Calculated properties

Crystal & Symmetry & Functional & Volume per atom [A^3/atom] \\
\hline
Nb$_3$W$_4$Mo & P4mm & DFT (PBEsol) & 16.2 \\